| Formula | Space group | Method | Formation energy [eV per atom] |
|---|---|---|---|
| YCo3B2 | P6/mmm | DFT-r2SCAN | -0.4 |
| TaPt$_{3}$ | P2$_{1}$/m | r2SCAN-L | -0.7 |